HfCo₄P₂ [P4₂/mnm, tetragonal] | DFT-PBE | cell parameter a: 6.884 Å | lattice parameter c: 3.509 Å
15R-SiC [R3m], +0.75% biaxial strain in the (0001) plane | DFT-PBEsol | cell parameter a: 3.105 Å | lattice parameter c: 37.73 Å | calculated density: 3.170 g/cm³ | nearest-neighbor distance averaged over all atoms: 1.893 Å | shortest Si nearest-neighbour distance: 1.891 Å | largest Si–ligand distance in the first coordination shell: 1.899 Å; vs observed: unstrained SiC (15R, R3m): a = 3.073, c = 37.7 Å (hexagonal axes), density 3.21 g/cm³
BiGaO₃ [R3c, rhombohedral], biaxially strained by -1.5% in the (0001) plane | DFT-PBEsol | cell parameter a: 5.442 Å | lattice parameter c: 13.81 Å | calculated density: 9.192 g/cm³ | nearest-neighbor distance averaged over all atoms: 2.004 Å | shortest Bi nearest-neighbour distance: 2.317 Å | largest Bi–ligand distance in the first coordination shell: 2.440 Å
CoZnSiO₄ [Imma, orthorhombic], biaxially strained by -1% in the (100) plane | DFT-PBEsol | cell parameter a: 5.658 Å | cell parameter along the b axis: 5.702 Å | lattice parameter c: 8.330 Å | calculated density: 5.348 g/cm³ | nearest-neighbor distance averaged over all atoms: 1.845 Å | shortest Co nearest-neighbour distance: 1.927 Å
SbVTe₄, nanosheet | DFT-PBE | cell parameter a: 3.763 Å | cell parameter along the b axis: 7.327 Å | nearest-neighbor distance averaged over all atoms: 2.768 Å | out-of-plane distance between the outermost atoms: 3.435 Å | shortest Te nearest-neighbour distance: 2.708 Å | largest Te–ligand distance in the first coordination shell: 2.992 Å
BaVCr₂O₇ [Pmmn, orthorhombic] | PBE+U | cell parameter a: 5.424 Å | cell parameter along the b axis: 10.60 Å | lattice parameter c: 5.929 Å
SiSn [Pmma] | DFT-PBEsol | cell parameter a: 4.154 Å | cell parameter along the b axis: 4.249 Å | lattice parameter c: 6.028 Å | calculated density: 4.582 g/cm³ | nearest-neighbor distance averaged over all atoms: 2.508 Å | shortest Si nearest-neighbour distance: 2.427 Å
NbMo₂ReS₈ [P6̄m2, hexagonal], biaxially strained by -0.5% in the (0001) plane | PBE+D3(BJ) | cell parameter a: 3.187 Å | lattice parameter c: 23.76 Å | calculated density: 5.781 g/cm³ | nearest-neighbor distance averaged over all atoms: 2.410 Å | shortest Re nearest-neighbour distance: 2.386 Å | largest Re–ligand distance in the first coordination shell: 2.386 Å